First-principles data

Within SCAN0, monoclinic ordered In0.25Al0.75As0.25P0.25Sb0.5 in Cm is found to have an energy relative to the composition-weighted average of InAl3As2Sb2 and InAl3P2Sb2 in their Cm forms of 5.856 meV/atom.